First-principles data

| crystal | space group | theory | remark | result |
|---|---|---|---|---|
| trigonal BaTi(AsO4)2 | P-3, #147 | r²SCAN | - | nearest neighbours (As–O) 1.66 Å; nearest neighbours (Ti–O) 1.94 Å; nearest neighbours (Ba–O) 2.98 Å |
| trigonal YScPd2Ga2 | P-3m1, #164 | r²SCAN | - | mean Bader charge (Y) 1.75 e; mean Bader charge (Sc) 1.58 e; mean Bader charge (Pd) -1.35 e; mean Bader charge (Ga) -0.31 e |
| tetragonal CoNiPt | I4mm, #107 | r²SCAN | - | reflectance (450 nm) 64 %; reflectance (550 nm) 70 %; reflectance (633 nm) 67 %; reflectance (650 nm) 66 % |
| triclinic Eu3AuO6 | P-1, #2 | r²SCAN | - | bulk modulus 129 GPa |
| UNi4In | F-43m | r²SCAN | - | unscreened plasma energy of free electrons 2.09 eV; lowest plasmon 14.62 eV; sunlight absorbed by an opaque piece 44 %; daylight through a 10 nm film 21 %; mean interband ε2 from 800 to 2500 nm 41 |
| HfTi5Rh6 | Immm | r²SCAN | metallic, and in good metals electrons carry most of the heat | bulk over shear modulus 3.05; longitudinal sound speed 5.49 km/s; transverse sound speed 2.62 km/s; mean sound speed 2.95 km/s; Debye temperature 355 K; minimum lattice thermal conductivity 0.98 W/(m K) |
| hexagonal KCuTe | P-6m2, #187 | r2SCAN+rVV10 | - | electron mass (in the ab plane) 0.15 m_e; electron mass (along c) 0.48 m_e |
| rhombohedral Co2Te3 | R-3c, #167 | r²SCAN | - | states at the Fermi level per eV per atom of its element (Co 3d) 0.36; states at the Fermi level per eV per atom of its element (Te 5s) 0.016; states at the Fermi level per eV per atom of its element (Te 5p) 0.21 |
| CrCoH | Pmma | r²SCAN | - | absorption of a small sphere in water (400 to 700 nm) 8.4 μm²/μm³; absorption of a small sphere in water (700 to 1350 nm) 3.0 μm²/μm³ |
| Pt3Ga2Bi | Cmcm | r²SCAN | - | quadrupole coupling size (Bi) 113 MHz; highest NQR line (Bi) 18.0 MHz |
| monoclinic C6H6Br2Cl2CuN4 | C2/c, #15 | r2SCAN+rVV10 | - | distance to the next valence band of its spin 0.00 eV |
| orthorhombic ordered LaGe1.5Si0.5 | Imm2, #44 | r²SCAN | metallic, and in good metals electrons carry most of the heat | bulk over shear modulus 3.76; longitudinal sound speed 3.95 km/s; transverse sound speed 1.75 km/s; mean sound speed 1.97 km/s; Debye temperature 205 K; minimum lattice thermal conductivity 0.50 W/(m K) |